TaN(10-11) surface reaction Ta(CH3O)2(NH2)* → Ta(CH3O)2(NH)* + H* (ε phase, N-terminated slab); r2SCAN+rVV10//rev-vdW-DF2 (remark: this method puts whole depositions too far uphill); reaction energy with each species adsorbed separately -1.59 eV
the reaction SiH3CH3* → CH3* + SiH3* on Si-terminated MnP-type RhSi(011) (axes b < a < c) precovered with 20.2 Rh per nm², 1.58 nm² cell; optB88-vdW//rev-vdW-DF2 (remark: not checked against measurements; it may split as it lands); reaction energy with each species adsorbed separately -1.41 eV
α-cristobalite SiO2(101) slab with 4.9 single Si–OH groups per square nanometer of surface, reaction O-SiH(NMe2)(OH)* + H2O → O-SiH(OH)2* + HNMe2 (co-reactant's ligand exchange; following O-H* + SiH(NMe2)3 → O-SiH(NMe2)2* + HNMe2 and then O-SiH(NMe2)2* + H2O → O-SiH(NMe2)(OH)* + HNMe2; the grafted Si is bonded to one O of the surface), lateral cell size 1.63 nm²; RPBE//r2SCAN+rVV10 (remark: not checked against measurements; the by-product is still bonded); net energy change for adsorption plus surface reaction, starting from separated reactants and excluding product desorption 0.10 eV; energy change on desorption of the product molecule (adsorbed → gas) -0.40 eV
the reaction CH3CHCH3* → CH3CHCH2* + H* on Al/Cu-terminated θ-CuAl2(101); r2SCAN+rVV10//rev-vdW-DF2 (remark: not checked against measurements); reaction energy with each species adsorbed separately 0.65 eV